Compound, Symmetry, System, Method, Remark, Result
PtSeTe, "C2/m, no. 12", "vanadium on the Pt site (next to 6 Se), 1 out of 12", rVV10, -, density of states within about 0.4 eV of the Fermi level 0.398 states/eV per atom; spin polarisation near the Fermi level 19.18 %; net spin moment of the cell 1.951 μB; largest spin moment on one atom 1.810 μB
CaYS₂, "P6₃/mmc, no. 194", "Sr on the Ca site (Sr_Ca), 1 out of 8", PBEsol, -, density of states within about 0.4 eV of the Fermi level 0.337 states/eV per atom
CaLaPdCu, "Amm2, no. 38", "Y on the La site (Y_La), 1 out of 6", r2SCAN, -, density of states within about 0.4 eV of the Fermi level 0.633 states/eV per atom
NbS, "P-3m1, no. 164", -, SCAN+rVV10, -, density of states within about 0.4 eV of the Fermi level 0.579 states/eV per atom
Pd2Si, Fm-3m, "As substituting for Si, 1 in 8", PBEsol, -, density of states within about 0.4 eV of the Fermi level 0.505 states/eV per atom
MgMoRh2, P4/mmm, "neutral Mg-on-Mo antisite, 32-atom cell", PBEsol, -, density of states within about 0.4 eV of the Fermi level 0.624 states/eV per atom
Np₄SO₃, "Pm-3m, no. 221", "Ta on the Np site (Ta_Np) (next to 4 O and 2 S), dopant: Ta, 12.5%", r2SCAN, doubtful, density of states within about 0.4 eV of the Fermi level 0.717 states/eV per atom; spin polarisation near the Fermi level 46.48 %
Y₂PtN₂, "I4/mmm, no. 139", "C on the N site (C_N), 1 out of 10", PBEsol, -, density of states within about 0.4 eV of the Fermi level 0.267 states/eV per atom